Simulation summary

Q: What does HSE06 give for Co on La's site in hexagonal La2O3 (P-3m1) (charge 0, spin 2, about Cs symmetry, nucleus: Co with 4 O at 1.83 to 1.95 Å, part of the defect and with the most spin) (remark: not checked against measurements)?
A: The quadrupole coupling eQVzz/h of ⁵⁹Co is 141 MHz and the field-gradient asymmetry η is 0.80.

Task: estimate the r²SCAN on HSE06 geometries result for the Co(Al) defect in alpha-Al2O3 (charge -1, spin 3/2, about C3 symmetry, nucleus: Co with 6 O at 1.97 to 2.14 Å, part of the defect and with the most spin) (remark: not checked against measurements).
Answer: quadrupole coupling eQVzz/h of ⁵⁹Co 116 MHz